First-principles data

Q: What does MACE-MPA-0 (machine-learned potential) give for the neutral Nb(Si) defect in NbSi2 [P3_112] (27-atom simulation cell, Si-rich chemical potentials)?
A: The E_form is 3.43 eV.

Q: What does HSE06 give for the neutral Sb(Pd) defect in Pd2Sn4Sb [R-3m] (28-atom cell, chemical potentials of the pure elements) (remark: doubtful: it includes the strain energy of another functional's geometry)?
A: The E_form is 2.11 eV.